Task: estimate the r2SCAN meta-GGA result for BaCa3N12O6Si10 [P1] (remark: signs depend on the cell's orientation).
Answer: Pockels coefficient (r11) 0.29 pm/V

Task: estimate the r2SCAN meta-GGA result for F4MgZn [Pnc2] (remark: signs depend on the cell's orientation).
Answer: Pockels coefficient (r33) 0.05 pm/V

Q: What does r2SCAN and r2SCAN+rVV10 give for Al2Cu2STe3 [C2] (remark: signs depend on the cell's orientation)?
A: The Pockels coefficient (r61) is 0.36 pm/V.

Task: estimate the r2SCAN meta-GGA result for GeN4SiZn2 [P2_1] (remark: signs depend on the cell's orientation).
Answer: Pockels coefficient (r52) -0.06 pm/V and Pockels coefficient (r32) -0.06 pm/V

Task: estimate the r2SCAN meta-GGA result for 6H-CSi [P6_3mc] (remark: signs depend on the cell's orientation).
Answer: Pockels coefficient (r13) -0.30 pm/V, Pockels coefficient (r51) -0.29 pm/V and Pockels coefficient (r33) 0.28 pm/V

Task: estimate the r2SCAN meta-GGA result for Al2GeN4Zn [I-42m] (remark: signs depend on the cell's orientation).
Answer: Pockels coefficient (r41) -0.16 pm/V and Pockels coefficient (r63) -0.11 pm/V

Task: estimate the r2SCAN meta-GGA result for BeN4Si2Zn [I-4] (remark: signs depend on the cell's orientation).
Answer: Pockels coefficient (r13) -0.12 pm/V, Pockels coefficient (r41) -0.12 pm/V, Pockels coefficient (r63) -0.10 pm/V and Pockels coefficient (r51) -0.06 pm/V

Q: What does r2SCAN meta-GGA give for Al2N2O3SiSr [P2_12_12_1] (remark: signs depend on the cell's orientation)?
A: The Pockels coefficient (r41) is 0.28 pm/V and the Pockels coefficient (r63) is 0.19 pm/V.

Q: What does r2SCAN meta-GGA give for AlCaN3Si [P2_1] (remark: signs depend on the cell's orientation)?
A: The Pockels coefficient (r32) is -0.14 pm/V.

Task: estimate the r2SCAN and r2SCAN+rVV10 result for Be2MgTe3 [Cc] (remark: signs depend on the cell's orientation).
Answer: Pockels coefficient (r23) -0.31 pm/V, Pockels coefficient (r62) 0.29 pm/V, Pockels coefficient (r21) 0.27 pm/V, Pockels coefficient (r13) -0.25 pm/V, Pockels coefficient (r11) -0.25 pm/V and Pockels coefficient (r51) -0.22 pm/V

Task: estimate the r2SCAN meta-GGA result for AlAsCaO [P6_3mc] (remark: signs depend on the cell's orientation).
Answer: Pockels coefficient (r33) -0.05 pm/V

Task: estimate the r2SCAN meta-GGA result for AlNaP2S6 [Fdd2] (remark: signs depend on the cell's orientation).
Answer: Pockels coefficient (r42) -0.08 pm/V